{"formula": "Bi₃SbSeTe₅", "sg": "No. 6", "case": "biaxially strained by +1% in the (001) plane, cell otherwise fixed", "xc": "HSE06+D3", "theoretical band-gap energy [eV]": 0.59}
{"formula": "MgWMn₂B₄", "sg": "No. 47", "xc": "HISS", "theoretical band-gap energy [eV]": 0.00}
{"formula": "NbZnGa", "sg": "No. 194", "xc": "HSE06", "theoretical band-gap energy [eV]": 0.00}
{"formula": "Ta₂Ni₁₂Si₇", "sg": "No. 147", "xc": "r²SCAN", "theoretical band-gap energy [eV]": 0.00}